DFT results

| Crystal | Case | Theory | Remark | Nuclear quadrupole interaction constant C_Q(¹¹⁵In) [MHz] |
|---|---|---|---|---|
| amorphous In-Ga-Zn oxide (In:Ga:Zn = 3:1:1) | In atom (bonded to 6 O at 2.11 to 2.41 Å), defect-free, quenched sample 7 | LAK on r2SCAN geometries | such values missed their lab check, which had only other elements; a learned potential made the glass | -198 |
| amorphous In-Ga-Zn oxide (In:Ga:Zn = 3:2:1) | In atom (bonded to 7 O; 3.96 Å from the defect) at interstitial H (charge +1; as a hydroxyl; nearest metals In at 2.3 Å, In at 2.5 Å, In at 2.6 Å, Zn at 2.7 Å and In at 2.8 Å) | HSE06 on r2SCAN geometries | such values missed their lab check, which had only other elements; a learned potential made the glass | 168 |